We ran MACE-MPA-0 (machine-learned potential) on Nd2HgSnO6 [P4/mmm] and found that its ΔH_f is -1.83 eV per atom.

We ran PBE+SOC on hexagonal tungsten mononitride [P-6m2] and found that its ΔH_f is -0.08 eV per atom. As measured, it has a formation enthalpy of -24.5 kJ/mol (δ, WC-type, 298 K).

When TaVN2 [P3m1] is calculated with DFT (LDA) (remark: doubtful: it includes the strain energy of another functional's geometry), the ΔH_f is -1.30 eV per atom.

When ScPb2TaO6 [Amm2] is calculated with DFT-r2SCAN (remark: doubtful: it includes the strain energy of another functional's geometry), the ΔH_f is -2.63 eV per atom.

We ran DFT-PBEsol on BaSnP2O8 [C2/m] and found that its ΔH_f is -2.47 eV per atom.

When La2PtCdGe2 [P-6m2] is calculated with LAK (remark: doubtful: it includes the strain energy of another functional's geometry), the ΔH_f is -0.85 eV per atom.

We ran DFT-PBEsol on Nb3N2O3 [Cmc2_1] and found that its ΔH_f is -1.85 eV per atom.

When Ag2Cu3NiSn2 [Pm] is calculated with WC (remark: doubtful: it includes the strain energy of another functional's geometry), the ΔH_f is 0.05 eV per atom.